Simulation summary

compound	symmetry	method	remark	heat of formation [eV atom⁻¹]	experimental value
TaRuCoAl	P4mm	MACE-MPA-0 (machine-learned potential)	-	-0.52	-
monoclinic Au2 Fe1 O4 Sc1	C2/m	GGA-PBE	-	-1.48	-
orthorhombic Si4 V3 Zr1	Pmm2	GGA-PBE	-	-0.31	-
rhombohedral B1 Ge2 Ta1	R3m	GGA-PBE	-	0.57	-
trigonal Cr2 Mg1 O8 Si2	P-3c1	PBE+U	-	-2.66	-
ZnHfP2	R3m	GGA-PBEsol	-	-0.35	-
Ge8S3Se3Te2	Pm	LDA	doubtful: it includes the strain energy of another functional's geometry	-0.19	-
h-HfRuP	-	r²SCAN	doubtful: it includes the strain energy of another functional's geometry	-1.15	-
TaSiC2	P63mc	GGA-PBEsol	-	0.09	-
tetragonal SrF2 (strontium fluoride)	P4_2/mnm	GGA-PBE	-	-3.85	SrF2 (Fm-3m): formation enthalpy -1216.3 kJ/mol, or -4.202 eV/atom (298 K)
BiRuO3	P4mm	GGA-PBE	doubtful: it includes the strain energy of another functional's geometry	-0.68	-
rhombohedral ordered GaTe0.5Se0.5	R3m	LDA	-	-0.42	-